Computed values

## SeS3 (P1, no. 1)
RPA@r2SCAN results
enthalpy of mixing ΔH_mix with respect to pure C2221 sulfur and C2221 selenium: 13.83 meV per atom

## Se3S (P1, no. 1)
rSCAN results
remark: doubtful: it includes the strain energy of another functional's geometry
enthalpy of mixing ΔH_mix with respect to pure C2221 sulfur and C2221 selenium: 15.29 meV per atom